1. Sr₃V₂O₈ (space group R3̄m): HSEsol net magnetic moment μ 0.0 μB per atom